Simulation summary

Within transition-state theory on HSE06-D3(BJ)//r2SCAN+rVV10, the reaction O-Mn(EtCp)* + N2H4 → O-Mn(NHNH2)* + EtCpH (co-reactant's ligand exchange; following O-H* + Mn(EtCp)2 → O-Mn(EtCp)* + EtCpH; the grafted Mn is bonded to one O and one OH of the surface) on α-cristobalite SiO2(101) with 4.9 single silanols per nm² (1.63 nm² cell) (remark: r2SCAN+rVV10 missed its lab check on barriers; the products lie above the transition state) is found to have a log10 of the rate constant of crossing the barrier in s⁻¹ (from the adsorbed state, 300 °C) of 3.9 and a log10 of the rate constant of crossing the barrier in s⁻¹ (from the adsorbed state, 400 °C) of 5.1. Within transition-state theory on RPBE//r2SCAN+rVV10, the reaction O-H* + TaF5 → O-TaF4* + HF (first ligand exchange) on hydroxylated α-Al2O3(0001), with 15.3 bridging OH per nm² (1.37 nm² cell) (remark: r2SCAN+rVV10 missed its lab check on barriers) is found to have a log10 of the rate constant of crossing the barrier in s⁻¹ (from the adsorbed state, 100 °C) of -3.9, a log10 of the rate constant of crossing the barrier in s⁻¹ (from the adsorbed state, 200 °C) of -0.7, a log10 of the rate constant of crossing the barrier in s⁻¹ (from the adsorbed state, 300 °C) of 1.3 and a log10 of the rate constant of crossing the barrier in s⁻¹ (from the adsorbed state, 400 °C) of 2.8. The etch step (*Ge)2(*GeH)Ge(SH) + HF(g) + H2O(g) → (*Ge)(*GeH)GeF(SH) + *GeH + H2O(g) (HF breaking the Ge-Ge back bond, with H2O as the proton's relay) on Ge(100)-(2×1) bearing one H and one SH per dimer, with the SH groups lined up along one side of the row (site Ge with starting Ge–S and Ge–Ge distances of 2.26 and 2.45, 2.46, 2.50 Å, cell 1.28 nm²) was studied in transition-state theory on ωB97M-V//r2SCAN+rVV10 (remark: r2SCAN+rVV10 missed its lab check on barriers), where its log10 of the rate constant of crossing the barrier in s⁻¹ (from the adsorbed state, 25 °C) equals -25.7, its log10 of the rate constant of crossing the barrier in s⁻¹ (from the adsorbed state, 250 °C) equals -9.8 and its log10 of the rate constant of crossing the barrier in s⁻¹ (from the adsorbed state, 600 °C) equals -1.4. The reaction SbH* → Sb* + H* (decomposition of an adsorbed fragment; the group's H moves to a surface Ge atom that is two bonds from its site) bridging the two atoms of one dimer (Ge and Ge) on Si(001)-2×1 slab with Ge as its top layer and no other adsorbates (2.36 nm² supercell) was studied in transition-state theory on r2SCAN+rVV10 (remark: this method missed its lab check on barriers; a spin crossing wasn't calculated; the path was followed in a higher electronic state), where its log10 of the rate constant of crossing the barrier in s⁻¹ (400 °C) equals 7.7, its log10 of the rate constant of crossing the barrier in s⁻¹ (600 °C) equals 8.9, its log10 of the rate constant of crossing the barrier in s⁻¹ (800 °C) equals 9.6 and its log10 of the rate constant of crossing the barrier in s⁻¹ (1000 °C) equals 10.2. Within transition-state theory on rev-vdW-DF2//r2SCAN+rVV10, the reaction Si-H* + V(NMe2)4 → Si-V(NMe2)3* + HNMe2 (ligand exchange on a hydrogen-ended surface) on Si(100)-(2×1), with one H on each dimer atom (1.18 nm² cell) (remark: not checked against measurements; a lower path may exist) is found to have a log10 of the rate constant of crossing the barrier in s⁻¹ (from the adsorbed state, 100 °C) of 3.4, a log10 of the rate constant of crossing the barrier in s⁻¹ (from the adsorbed state, 200 °C) of 5.3, a log10 of the rate constant of crossing the barrier in s⁻¹ (from the adsorbed state, 300 °C) of 6.5 and a log10 of the rate constant of crossing the barrier in s⁻¹ (from the adsorbed state, 400 °C) of 7.4. The etch step (*N)Si(OH)3 + H2O(g) + H2O(g) → *NH + H2O(g) + Si(OH)4(g) (H2O breaking the last Si-N back bond, with a second H2O as the proton's relay; once the site has reacted with 2 H2O; the site also has a dative bond to *NH2) on β-Si3N4(10-10) (NH2: 4.5 nm⁻², NH: 4.5 nm⁻²) (1.32 nm² surface cell) was studied in transition-state theory on r2SCAN+rVV10 (remark: this method missed its lab check on barriers; a barrierless path may exist; a higher saddle may lie on the way; a lower path may exist), where its log10 of the rate constant of crossing the barrier in s⁻¹ (from the adsorbed state, 25 °C) equals -4.6, its log10 of the rate constant of crossing the barrier in s⁻¹ (from the adsorbed state, 250 °C) equals 2.7 and its log10 of the rate constant of crossing the barrier in s⁻¹ (from the adsorbed state, 600 °C) equals 6.5.